## As dangling bond (back-bonded to two Ga and one In) with added Cl near the Al2O3/In0.5Ga0.5As(110) interface, 0.6 Å into the In0.5Ga0.5As from interface 1, the upper (110) face of In0.5Ga0.5As against Al2O3
HSE06 results
remark: one site in one model; the passivant doesn't stay bonded at the defect; the defect moves or rebonds away from this site; its depth differs with its charge
net spin moment, q = -2: 0.00 μ_B
nearest-neighbor distance of the Cl atom, to Al, charge state -2: 2.426 Å
IAO charge of the Cl atom, charge state -2: -0.17 e